First-principles data

Task: estimate the r²SCAN result for tetragonal holmium ruthenium boride HoRu4B4 (I41/acd).
Answer: E_form -0.55 eV atom⁻¹

Q: What does r²SCAN give for rhombohedral platinum gold silicide Pt3AuSi6 (R-3m)?
A: The E_form is -0.38 eV atom⁻¹.

Q: What does r2SCAN+rVV10 give for C13H14F3NO3 (P21)?
A: The E_form is -0.46 eV atom⁻¹.

Q: What does r2SCAN+U+rVV10 give for monoclinic cesium rubidium copper chloride CsRb2Cu2Cl6 (C2/m)?
A: The E_form is -1.53 eV atom⁻¹.

Q: What does r2SCAN+U+rVV10 give for triclinic sodium lithium manganese bromide Na2LiMnBr6 (P1)?
A: The E_form is -1.38 eV atom⁻¹.

Q: What does r²SCAN give for Rb6RhF12 (P-1)?
A: The E_form is -2.39 eV atom⁻¹.

Q: What does r2SCAN+rVV10 give for cubic cesium silver vanadium sulfide CsAg3VS4 (P-43m)?
A: The E_form is -0.63 eV atom⁻¹.

Q: What does r²SCAN give for orthorhombic LaFe2PN (Cmcm)?
A: The E_form is -0.91 eV atom⁻¹.

Task: estimate the r²SCAN result for monoclinic Nb2Cr4Ge3C3 (C2/c).
Answer: E_form -0.21 eV atom⁻¹

Task: estimate the r2SCAN+rVV10 result for rhombohedral RaB2H6 (R3m).
Answer: E_form -0.43 eV atom⁻¹

Q: What does r2SCAN+U give for Mn7Si3O14 (P21)?
A: The E_form is -2.42 eV atom⁻¹.

Q: What does r²SCAN give for orthorhombic CaMg5Cu2 intermetallic (Immm)?
A: The E_form is -0.05 eV atom⁻¹.

Task: estimate the r²SCAN result for orthorhombic manganese iron cobalt phosphide MnFe2CoP2 (Pmc21).
Answer: E_form -0.49 eV atom⁻¹

Q: What does r²SCAN give for tetragonal La5Pd2Au intermetallic (I4/mcm)?
A: The E_form is -0.63 eV atom⁻¹.

Task: estimate the r²SCAN result for orthorhombic Cr5CoRh6 intermetallic (Immm).
Answer: E_form -0.12 eV atom⁻¹

Task: estimate the r²SCAN result for La2CuZn (Fm-3m).
Answer: E_form -0.20 eV atom⁻¹

Q: What does r²SCAN give for orthorhombic Ca2RhCuSn4 intermetallic (Amm2)?
A: The E_form is -0.53 eV atom⁻¹.

Task: estimate the r²SCAN result for orthorhombic Ba2Ag5Al5 intermetallic (Pmmm).
Answer: E_form -0.24 eV atom⁻¹

Task: estimate the r²SCAN result for monoclinic copper manganese sulfide CuMnS2 (Cm).
Answer: E_form -0.62 eV atom⁻¹

Q: What does r²SCAN give for monoclinic Ca2MgGa2 intermetallic (C2/m)?
A: The E_form is -0.43 eV atom⁻¹.

Q: What does r²SCAN give for La2CuAsS5 (Cmc21)?
A: The E_form is -1.43 eV atom⁻¹.

Task: estimate the r²SCAN result for BaIn4Sn3 (P4/mmm).
Answer: E_form -0.25 eV atom⁻¹

Task: estimate the r²SCAN result for monoclinic Y2Cu7In3 intermetallic (P2/m).
Answer: E_form -0.25 eV atom⁻¹

Q: What does r2SCAN+rVV10 give for cubic francium sodium gadolinium chloride Fr2NaGdCl6 (Fm-3m)?
A: The E_form is -2.50 eV atom⁻¹.